Simulation summary

crystal, system, theory, remark, result
clean Ge(001)-(2×1) apart from the reaction site, "reaction SiH2CH3* → SiH(CH3)* + H* (decomposition of an adsorbed fragment; the group's H moves to a surface Ge atom that is two bonds from its site, and its Si atom bonds to a surface Ge atom that is two bonds from its site) at the two atoms of one dimer (Ge-SiH2CH3 and Ge-H), cell cross-section 2.56 nm² parallel to the surface", HSE06-D3(BJ)//r2SCAN+rVV10, not checked against measurements, "reaction energy 0.21 eV; reaction energy (to the product, at the best site found) -0.17 eV"
the reaction SiH3Cl* → SiH2Cl* + H* on Si-terminated tetragonal MoSi2(112) precovered with 2.4 (CH3)3CN per nm², 1.65 nm² cell, optB88-vdW//rev-vdW-DF2, not checked against measurements, reaction energy (each species adsorbed separately) -0.81 eV
the reaction Mo(NH3)P(PF3)2* → Mo(NH3)(PF3)2* + P* on Mo/N-terminated β-Mo2N(001), -, r2SCAN+rVV10//rev-vdW-DF2, this method puts whole depositions too far uphill, reaction energy (each species adsorbed separately) 0.10 eV
the reaction CHCH(CH)O* → CHCHO* + CH* on Ir(100), -, optB88-vdW//rev-vdW-DF2, not checked against measurements, reaction energy (each species adsorbed separately) -1.19 eV
"CH3OH* → CH3O* + H* on Ru(10-15) with 1.2 2,3-dimethylbutadiene molecules per nm² preadsorbed", "1.69 nm² cell, dmbd: 2,3-dimethylbutadiene", r2SCAN+rVV10//rev-vdW-DF2, not checked against measurements, reaction energy (each species adsorbed separately) -1.03 eV
decomposition of Al(CH3)3* to Al(CH3)2* + CH3* on CH3-covered Al/Ir-terminated IrAl(110) at 7.8 CH3/nm², 1.02 nm² of surface per periodic cell, RPBE//rev-vdW-DF2, this method puts whole depositions too far uphill; an adsorbed state may be short-lived, reaction energy (each species adsorbed separately) 2.55 eV
the reaction SiIOC(CH3)(CHC(CH3)(O))* → SiOC(CH3)(CHC(CH3)(O))* + I* on Co/Si-terminated CoSi2(110), -, RPBE//rev-vdW-DF2, not checked against measurements, reaction energy (each species adsorbed separately) -0.18 eV
otherwise adsorbate-free InP(110) surface, "reaction Ga(CH3)2* → GaCH3* + CH3* (decomposition of an adsorbed fragment; the group's CH3 moves to a surface In atom that is bonded to its site, and its Ga atom bonds to a surface P atom that is two bonds from its site) at two bonded surface atoms (In-CH3 and P-Ga(CH3)2), cell cross-section 1.47 nm² parallel to the surface", RPBE//r2SCAN+rVV10, not checked against measurements, "reaction energy 0.47 eV; reaction energy (to the product, at the best site found) 0.15 eV"
"dissociation of adsorbed SiH2I2 into adsorbed SiH2I and adsorbed I on Ni-terminated δ-Ni2Si(100), axes ordered b < a < c, at a CO precoverage of 5.7 nm⁻²", 1.05 nm² of surface per periodic cell, RPBE//rev-vdW-DF2, "not checked against measurements; the layer rearranges into a higher form than its reference, and a lower one may exist; it may split as it lands", reaction energy (each species adsorbed separately) -0.61 eV
α-cristobalite SiO2(101) slab with 4.9 single Si–OH groups per square nanometer of surface, "reaction O-SiH2(NEt2)* + O → O-SiH2(NEtCHMe)* + OH (hydrogen abstraction by a radical; following O-H* + SiH2(NEt2)2 → O-SiH2(NEt2)* + HNEt2; the grafted Si is bonded to one O of the surface), calculated in a cell of 1.63 square nanometers", r2SCAN+rVV10, not checked against measurements, reaction energy (from the separated reactants to the separated products) -0.55 eV
"surface reaction CHC(O)CHCC_ads → CHCCHCC_ads + O_ads on RuAl(110), Al/Ru termination", -, rev-vdW-DF2, not checked against measurements, reaction energy (each species adsorbed separately) -0.95 eV
splitting of surface-bound Ta(CH3O)2(NH2) into surface-bound Ta(CH3O)(NH2) and CH3O on the nitrogen-terminated (10-11) face of the epsilon phase of TaN, -, r2SCAN+rVV10//rev-vdW-DF2, this method puts whole depositions too far uphill, reaction energy (each species adsorbed separately) -0.37 eV
elementary step CH3NH* → CH2NH* + H* on the Al/Cu-terminated θ-CuAl2(101) surface, -, RPBE//rev-vdW-DF2, not checked against measurements, reaction energy (each species adsorbed separately) 0.71 eV
reaction Ti(NH2)Cp2* → TiCp2* + NH2* on N/Ti-terminated TiN(100), -, r2SCAN+rVV10//rev-vdW-DF2, this method puts whole depositions too far uphill, reaction energy (each species adsorbed separately) 1.39 eV
reaction Co(tmeda)* + O* → Co(CH3N(CH3)CH2CHN(CH3)CH3)* + OH* on Co(0001), tmeda: tetramethylethylenediamine, RPBE//rev-vdW-DF2, this method puts whole depositions too far uphill, reaction energy (each species adsorbed separately) 1.27 eV
bare Ta(110), "reaction AlCl3 → AlCl2* + Cl* (dissociative adsorption), 1.23 nm² cell", rev-vdW-DF2//r2SCAN+rVV10, not checked against measurements, "reaction energy (from the separated reactants to the product, at the best site found) -3.19 eV"
"Cl-transfer step from adsorbed BCl2 to the Rh(100) surface, BCl2* → BCl* + Cl*", -, RPBE//rev-vdW-DF2, not checked against measurements, reaction energy (each species adsorbed separately) -1.15 eV
the reaction Al(C2H5)2(dmap)* → Al(C2H5)2* + dmap* on Al-terminated Ni2Al3(10-11), dmap: 1-dimethylamino-2-propoxide, r2SCAN+rVV10//rev-vdW-DF2, this method puts whole depositions too far uphill, reaction energy (each species adsorbed separately) -0.23 eV
Ni(NO)* → Ni* + NO* on the Al-terminated (100) surface of NiAl, -, RPBE//rev-vdW-DF2, this method puts whole depositions too far uphill, reaction energy (each species adsorbed separately) -0.89 eV
splitting of Hf(NH3)I4* into HfI4* + NH3* on the mixed hafnium/nitrogen-terminated HfN(100) surface, -, optB88-vdW//rev-vdW-DF2, this method puts whole depositions too far uphill, reaction energy (each species adsorbed separately) -0.07 eV
"surface reaction SiHF2_ads → SiHF_ads + F_ads on Ti5Si3(0001), Si/Ti termination", -, RPBE//rev-vdW-DF2, not checked against measurements; the program warned about an electronic state, reaction energy (each species adsorbed separately) -0.52 eV
fluorine-passivated Si(100)-2×1 surface with one fluorine atom on each dimer atom, "etch step ClF(g) → Cl (on the site's own Si) + F (on a further Si and a further Si), with the surface's Si-Si parted (the first reaction of ClF near the Si-Si dimer bond of (*Si)2(*SiF)SiF), computational cell spanning 1.18 nm² in the surface plane", RPBE//r2SCAN+rVV10, not checked against measurements, reaction energy (from the separated reactants to the product) -2.81 eV
clean GaAs(110), "etch step (*As)2(*AsCl)GaCl → the surface without it + GaCl(g) (GaCl leaving; once the site has reacted with 1 Cl2), computational cell spanning 1.35 nm² in the surface plane", r2SCAN+rVV10, not checked against measurements, reaction energy (to the separated products) 2.73 eV; desorption energy of the gaseous product 1.16 eV
reaction Co(tmeda)* → Co(CH3N(CH2)CH2CH2N(CH3)CH3)* + H* on Al/Co-terminated CoAl(110) precovered with 5.5 AlCl per nm², "0.91 nm² cell, tmeda: tetramethylethylenediamine", optB88-vdW//rev-vdW-DF2, this method puts whole depositions too far uphill; an adsorbed state may be short-lived, reaction energy (each species adsorbed separately) 0.23 eV
reaction Al(CH3CH(CH2)CH3)2(iPr-amd)* → Al(CH3CH(CH2)CH3)(iPr-amd)* + CH3CH(CH2)CH3* on Al/Cu-terminated η2-CuAl(001) (axes b < c < a), "iPr-amd: N,N'-diisopropylacetamidinate", r2SCAN+rVV10//rev-vdW-DF2, this method puts whole depositions too far uphill, reaction energy (each species adsorbed separately) -1.13 eV
otherwise adsorbate-free InN(10-10) surface, "reaction OH* + H* → O* + H2(g) (elimination from an adsorbed fragment; the group's H leaves with the other site's H) at two bonded surface atoms (In-OH and N-H), cell cross-section 1.61 nm² parallel to the surface", r2SCAN+rVV10, not checked against measurements; its electronic state is in doubt; the path's product lies well above the lowest; the surface rearranged as it relaxed, "reaction energy (to the adsorbed products, before desorption) 4.57 eV; desorption energy of the gaseous product 0.11 eV"
the reaction SiH3Cl* → SiH3* + Cl* on Si-terminated tetragonal WSi2(112) precovered with 16.9 F per nm², 1.24 nm² cell, rev-vdW-DF2, "not checked against measurements; the surface itself rearranges; the layer rearranges into a higher form than its reference, and a lower one may exist; the layer has a lower arrangement that the search missed; may include a further rebuilding of the surface", reaction energy (each species adsorbed separately) 1.00 eV
reaction AlH2(hfac)* → AlH(hfac)* + H* on Cu(111), hfac: hexafluoroacetylacetonate, r2SCAN+rVV10//rev-vdW-DF2, this method puts whole depositions too far uphill; a bond is so stretched that an adsorbate may be little more than its pieces, reaction energy (each species adsorbed separately) -0.29 eV
the reaction SiH3CH3* → SiH2CH3* + H* on Si-terminated Mo3Si(110) precovered with 7.4 Br per nm², 1.35 nm² cell, rev-vdW-DF2, not checked against measurements, reaction energy (each species adsorbed separately) 0.28 eV
N2H4(ads) → 2 NH2(ads) on Mo(321) with 7.2 preadsorbed Cl atoms per nm², 1.11 nm² of surface per periodic cell, RPBE//rev-vdW-DF2, not checked against measurements, reaction energy (each species adsorbed separately) -2.57 eV
uncovered Pt(111) surface, "reaction Co(C5H5)(CO)* → Co(C5H5)* + CO* (further dissociation; following CoCp(CO)2 → Co(C5H5)(CO)* + CO*; the grafted Co is bonded to three Pt of the surface), cell cross-section 1.07 nm² parallel to the surface", rev-vdW-DF2//r2SCAN+rVV10, not checked against measurements; its electronic state is in doubt; the initial surface has a lower form, reaction energy -0.50 eV
reaction Mo((CH3)3CN)2(N(CH3)2)2* → Mo((CH3)3CN)2(N(CH3)2)* + N(CH3)2* on Si-terminated Mo5Si3(110), -, RPBE//rev-vdW-DF2, this method puts whole depositions too far uphill, reaction energy (each species adsorbed separately) -0.44 eV